rhombohedral CrBO3 [R-3c] by r²SCAN → B_0 215 GPa
Ta(100) on top of Ba2ZnSb2(010) by r²SCAN+rVV10 (remark: this method failed a lab check: work of separation) → work per unit area to separate the interface into two free surfaces 1.22 J m⁻²
Ba2NF(10-14) with a NbAs(001) overlayer by r²SCAN+rVV10 with HSE06 band edges (remark: this method failed a lab check: a barrier's change between two metals on one substrate) → Φ_Bn 0.0475 eV, Φ_Bp 1.79 eV
SnSe(010) (Cmcm) on top of InP(100) by r²SCAN+rVV10 → work per unit area to separate the interface into two free surfaces 0.563 J m⁻², closest atomic contact across the interface 2.81 Å, interface dipole potential step ΔV -0.299 eV
PrNbO4(010) on top of ZnO(11-20) by r²SCAN+rVV10 → work per unit area to separate the interface into two free surfaces 1.80 J m⁻², closest atomic contact across the interface 1.95 Å, interface dipole potential step ΔV -0.0306 eV
orthorhombic Mg3Sn2O7 [Cmc21] by r²SCAN → calculated bandgap energy 3.28 eV
EuSi2/AlGaSb2(110) stack by r²SCAN → interface energy per unit area 0.132 J m⁻²
TiO2(101) (I41/amd) on top of InAs(110) by r²SCAN+rVV10 → work per unit area to separate the interface into two free surfaces 0.212 J m⁻², closest atomic contact across the interface 1.85 Å, interface dipole potential step ΔV 0.410 eV
SiC2N4(110) on top of YNiBi(110) by r²SCAN+rVV10 → work per unit area to separate the interface into two free surfaces 0.158 J m⁻², closest atomic contact across the interface 2.08 Å, interface dipole potential step ΔV 1.10 eV
Sc3InN(100) on top of ScAlN2(010) [wurtzite (10-10)] by r²SCAN+rVV10 (remark: this method failed a lab check: work of separation) → work per unit area to separate the interface into two free surfaces 1.86 J m⁻²
CdTe(110)/PdS(101) junction by r²SCAN+rVV10 with HSE06 band edges → valence band offset (CdTe relative to PdS) 0.227 eV, conduction band offset (CdTe relative to PdS) 0.637 eV
Cr(110) on top of MoSe2(0001) by r²SCAN+rVV10 (remark: this method failed a lab check: work of separation) → work per unit area to separate the interface into two free surfaces 1.44 J m⁻²
Imma BaPbO3(100) on Fm-3m BaF2(110), fit 2 by r²SCAN+rVV10 with HSE06 band edges → valence band offset (BaPbO3 relative to BaF2) 3.16 eV, conduction band offset (BaPbO3 relative to BaF2) -5.15 eV
Mg(0001) deposited on rhombohedral oxyfluoride-structured YOF(0001) by r²SCAN+rVV10 with HSE06 band edges → Φ_Bn 1.80 eV
Er/ZnS(110) stack by r²SCAN → interface energy per unit area -4.53 J m⁻²
ZnGa2Te4(100)/YInO3(10-10) junction by r²SCAN+rVV10 with HSE06 band edges → valence band offset (ZnGa2Te4 relative to YInO3) 1.03 eV, conduction band offset (ZnGa2Te4 relative to YInO3) -1.01 eV
monoclinic LiSO3F [C2/m] by an optimally tuned hybrid → calculated bandgap energy 11.30 eV
PtSi/InGaAs2(110) stack by r²SCAN → interface energy per unit area 0.759 J m⁻²
P-3m1 HfS2(0001) on Pnnm RuSb2(010), fit 2 by r²SCAN+rVV10 → work per unit area to separate the interface into two free surfaces 0.308 J m⁻², closest atomic contact across the interface 3.40 Å, interface dipole potential step ΔV 0.368 eV
tetragonal GeO2(110)/InGaAs2(100) [zincblende (110)] junction, coincidence cell 2 by r²SCAN+rVV10 with HSE06 band edges → valence band offset (GeO2 relative to InGaAs2) -2.88 eV, conduction band offset (GeO2 relative to InGaAs2) 0.311 eV
Sc2O2S(0001) with a Hf(0001) overlayer by r²SCAN+rVV10 with HSE06 band edges (remark: this method failed a lab check: a barrier's change between two metals on one substrate) → Φ_Bn 0.415 eV, Φ_Bp 2.83 eV
NaHoS2(10-14)/GaAs(100) junction by r²SCAN+rVV10 with HSE06 band edges (remark: 4f levels left out) → valence band offset (NaHoS2 relative to GaAs) -2.16 eV, conduction band offset (NaHoS2 relative to GaAs) -0.356 eV
Im-3m Na(110) on P-3m1 Mg3Sb2(10-11) by r²SCAN+rVV10 → closest atomic contact across the interface 3.02 Å, interface dipole potential step ΔV -0.144 eV
RbAu(110)/WSe2(0001) junction by r²SCAN+rVV10 with HSE06 band edges → valence band offset (RbAu relative to WSe2) 1.56 eV, conduction band offset (RbAu relative to WSe2) 0.330 eV
SnSe2(0001)/RbLaSe2(0001) junction by r²SCAN+rVV10 with HSE06 band edges → valence band offset (SnSe2 relative to RbLaSe2) -0.945 eV, conduction band offset (SnSe2 relative to RbLaSe2) -2.55 eV
LaH2(111) on top of AlGaN2(010) [wurtzite (10-10)] by r²SCAN+rVV10 (remark: this method failed a lab check: work of separation) → work per unit area to separate the interface into two free surfaces 1.81 J m⁻²
LaOCl on PtTe2 by HSE06 with r²SCAN's spin-orbit shift → calculated band gap of PtTe2 0.646 eV, calculated band gap of LaOCl 5.90 eV
trigonal SbTe2 [P-3m1] by r²SCAN+rVV10 → net magnetic moment μ 0.00 μ_B/atom
β-GaN by r²SCAN+rVV10 → net magnetic moment μ 0.00 μ_B/atom
triclinic LiGeSe2 [P-1], partner: Ag(111), face: (1 0 0) by a learned potential, on a structure that it relaxed and DFT didn't → W_ad on Ag(111) (MLIP energies and geometry, not DFT-relaxed) 0.58 J m⁻², MLIP wetting ratio with Ag(111) (MLIP-relaxed structure, no DFT relaxation) 0.24, interfacial energy γ_int against Ag(111) computed and optimized with a machine learning interatomic potential without DFT optimization 0.91 J m⁻²
Cs2O(0001) on top of MgO(100) by r²SCAN+rVV10 → work per unit area to separate the interface into two free surfaces 0.251 J m⁻², closest atomic contact across the interface 3.67 Å, interface dipole potential step ΔV -0.184 eV
I4/mmm In(101) on F-43m ScNiSb(110) by r²SCAN+rVV10 → closest atomic contact across the interface 2.53 Å, interface dipole potential step ΔV 0.120 eV